crystal	space group	case	functional	remark	result
Co2Ni3	#139	-	EAM (force field)	-	K0 188 GPa
Ir4Al3Sn3	P2/m	-	r2SCAN meta-GGA	-	E_f -0.5 eV atom⁻¹
Ta5Mn4Fe	#123	-	HSE06 hybrid DFT	-	magnetic moment per atom 0.1 μB/atom
Hf2O	Pnnm	-	N12-SX	-	density of states within about 0.2 eV of the Fermi energy 0.170 states/eV per atom
MgIn7	#225	Cd_Mg defect, substituted fraction x = 1/4	r2SCAN meta-GGA	doubtful	density of states within about 0.4 eV of the Fermi energy 0.491 states/eV per atom
Cd5B3O9F	Cm	neutral Cd vacancy (next to 2 F and 4 O), 36-atom cell, from the pure elements	DFT (PBEsol)	-	E_form 4.7 eV
Ba6Pt2Au	P-31m	(10-10) surface, 6.8 Å film	DFT (PBEsol)	-	surface energy γ 0.6 J m⁻²
ordered Ta0.5Nb0.5As1.75P0.25	#1	-	r2SCAN meta-GGA	-	elastic Debye temperature θD 437.1 K
KInSbH	R3m	neutral Sb vacancy, 52-atom cell, from the pure elements	HSE06 hybrid DFT	doubtful: it includes the strain energy of another functional's geometry	E_form 2.5 eV
(100) Ta4CoSi surface	#97	d_slab = 12.2 Å	HISS+SOC	doubtful: it includes the strain energy of another functional's geometry	surface energy γ 3.5 J m⁻²
Ba4LaSn3O12	#229	neutral Ar_i defect, pure-element reservoirs, 40-atom supercell	DFT-LDA	doubtful: it includes the strain energy of another functional's geometry	E_form 3.9 eV
Y5PtS4	#139	-	SevenNet-l3i5 (machine-learned potential)	-	cell volume per atom 22 Å^3/atom
Rb4MnBr6	#167	-	HSE06+SOC	-	theoretical maximum bandgap in the neighbourhood of the Fermi energy 4.445 eV; theoretical gap between the highest occupied and lowest unoccupied levels 4.445 eV; maximum site-projected spin moment 4.577 μB; maximum on-site orbital magnetic moment (absolute value) 0.004 μB
WRu2Ni	#123	Co_Ni defect, substituted fraction x = 1/8	DFT (PBEsol)	-	density of states within about 0.4 eV of the Fermi energy 0.693 states/eV per atom
ScTe	P63/mmc	Pb substituting for Sc, 1 in 16	DFT (PBEsol)	-	density of states within about 0.4 eV of the Fermi energy 0.610 states/eV per atom
Pd7SiAl8	#139	short dopant–dopant distance	r2SCAN meta-GGA	-	density of states within about 0.4 eV of the Fermi energy 0.256 states/eV per atom
CsKPdH6	#216	-	DFT (PBEsol)	-	cell volume per atom 17 Å^3/atom
(100) TlAuI6 surface	#12	d_slab = 21.6 Å	HSE06 hybrid DFT	-	theoretical electronic band gap 1.9 eV
ordered Ga0.6Al0.4P	#44	-	HSE06 hybrid DFT	-	cell volume per atom 20 Å^3/atom
palmierite-type strontium orthovanadate	-	Nb_Sr defect (10-fold site), substituted fraction x = 1/6	DD-r2SCANH	-	total magnetic moment per cell 3 μB; maximum site-projected spin moment 2.090 μB
In2GaAl3P6	Pm	Si substituting for In (site 2 of 2), 1 in 4	HSE06 hybrid DFT	doubtful: it includes the strain energy of another functional's geometry	substitutional energy 1.3 eV
(10-10) La3CoAl3Sn2 surface	#189	d_slab = 12.8 Å	HSE12s	-	theoretical electronic band gap 0.0 eV
(100) TiAgIn surface	#12	d_slab = 14.3 Å	PBEsol+SOC	doubtful: it includes the strain energy of another functional's geometry	surface energy γ 1.4 J m⁻²
Cd6ZnS2Se5	#160	Ga_Cd defect (site 1 of 6), substituted fraction x = 1/24	DFT-LDA	-	theoretical maximum bandgap in the neighbourhood of the Fermi energy 0.318 eV; theoretical gap between the highest occupied and lowest unoccupied levels 0.000 eV
Bi4Se3SCl4	#6	-	rev-vdW-DF2	-	E_f -0.7 eV atom⁻¹
CaMg5Pt6	#65	Cd_Mg defect (site 2 of 3), substituted fraction x = 1/15	r2SCAN+rVV10	doubtful: it includes the strain energy of another functional's geometry	substitutional energy 0.7 eV
TaNbWMo	-	(110) film, about 9 Å thick, with Ru for the outermost Mo	DFT (PBEsol)	-	WF 4.6 eV
(010) SrPt2SnAs surface	#11	d_slab = 4.5 Å	HSE06 hybrid DFT	-	density of states within about 0.2 eV of the Fermi energy 0.237 states/eV per atom
Hf3Ru3Ge2Si	P-62m	-	HSE06 hybrid DFT	-	theoretical electronic band gap 0.0 eV
Mg2Pb3S5	#12	Na_Mg defect, substituted fraction x = 1/6	PET-OMat-S (machine-learned potential)	-	substitutional energy 0.7 eV
silicon(IV) oxide	#182	Be_Si defect, substituted fraction x = 1/12	MVS	-	total magnetic moment per cell 2.005 μB
(001) ordered PbSe0.5Te0.5 surface	#141	d_slab = 9.4 Å	TASK	-	electron affinity 3.2 eV